Calculated properties

Ge substituting for As (8-fold site) in CsMg4As3 (P4/mmm) (1 in 12) was studied in SevenNet-l3i5 (machine-learned potential), where its energy of substitution equals 0.98 eV.